compound, symmetry, system, functional, remark, result
Rb3CoH6, Fm-3m, +2.4% biaxial strain in the (111) plane, PBEsol, -, median ħω of optical transitions 5.989 eV; energy relative to the unstrained structure 2.170 meV atom⁻¹; direction-averaged in-plane stress σ_ip (positive for tension) 1.088 GPa
downeyite (SeO2), -, -, r2SCAN+D3(BJ), -, median ħω of optical transitions 7.223 eV
chalcopyrite MgSiAs2, -, +2.25% shear strain between [100] and [001], TASK, -, median ħω of optical transitions 5.465 eV
Cs2TlPO4, "Imm2, no. 44", -, MGGAC, -, median ħω of optical transitions 10.77 eV
ZnHF, Pmn21, -, G0W0+BSE, -, median ħω of optical transitions 6.307 eV
BaZn2As2, "P-3m1, no. 164", -, r2SCAN-L, -, median ħω of optical transitions 3.310 eV
C6H4N2O4, "P21/c, no. 14", -, r2SCAN+D3(BJ), -, median ħω of optical transitions 5.754 eV
Cu2CdGeS4, Pmn21, at 12 GPa, PBEsol, -, median ħω of optical transitions 4.961 eV
Ba2LaAcO4I2, "Amm2, no. 38", -, r2SCAN, -, median ħω of optical transitions 7.752 eV
InNbO4, "C2/c, no. 15", -, PBEsol, -, median ħω of optical transitions 6.884 eV
ThRhAs, "F-43m, no. 216", -, M06-HF, -, median ħω of optical transitions 8.626 eV
Sr3PbTi2O9, "P-3m1, no. 164", -, r2SCAN, -, median ħω of optical transitions 6.966 eV
MgZn6S7, R3m, -, PBEsol, -, median ħω of optical transitions 6.191 eV
Rb2ZrClBr5, "I4mm, no. 107", -, PBEsol, -, median ħω of optical transitions 7.282 eV
K2PbSnGeS4, "Cm, no. 8", on the lattice of K2PbSnGeSe4, PBEsol, -, median ħω of optical transitions 3.772 eV
NaF5, "I41/amd, no. 141", at 5 GPa, G0W0+BSE, -, median ħω of optical transitions 1.851 eV
SrGa2P2, P63/mmc, on the lattice of SrAl2P2, HSE06+BSE, -, median ħω of optical transitions 3.667 eV
Sc6TeO12, R-3, -, PBEsol, -, median ħω of optical transitions 7.934 eV
CsAgCdSe2, I-4m2, on the lattice of CsAgCdTe2, rev-vdW-DF2, -, median ħω of optical transitions 3.855 eV
ZnSiP2, "Pna21, no. 33", +1.5% uniaxial strain along [100], TASK, -, median ħω of optical transitions 5.471 eV
MgGa2GeO6, "R-3, no. 148", -, r2SCAN+rVV10, -, median ħω of optical transitions 11.16 eV
SiCl4, "I-43m, no. 217", -, DD-r2SCANH, doubtful: the result may owe much to the strain of another method's geometry, median ħω of optical transitions 15.44 eV
AgTaO3, "C2/m, no. 12", -, rev-vdW-DF2, -, median ħω of optical transitions 6.567 eV
MgLa2HfO6, "R3, no. 146", on the lattice of MgY2HfO6, r2SCAN, -, median ħω of optical transitions 9.180 eV
TeSe2, "P41212, no. 92", -, r2SCAN, -, median ħω of optical transitions 2.406 eV
In4S2Se3Te, Pm, -, mTASK, -, median ħω of optical transitions 5.171 eV
Sc3InO6, R3, on the lattice of Sc3VO6, r2SCAN, -, median ħω of optical transitions 8.879 eV
Bi2O2S, Pnnm, -, N12, -, median ħω of optical transitions 4.187 eV
LaAlSe2, Cm, at 1.5 GPa, MS2, -, median ħω of optical transitions 3.253 eV
CaSiN2, "P4/nmm, no. 129", -, MGGAC, -, median ħω of optical transitions 9.119 eV
CdHfF6, "Fm-3m, no. 225", -, HSE06, -, median ħω of optical transitions 14.85 eV
cubic perovskite KNbO3, -, "+3% uniaxial strain along [001], other dimensions held", HSE06+BSE, -, median ħω of optical transitions 5.030 eV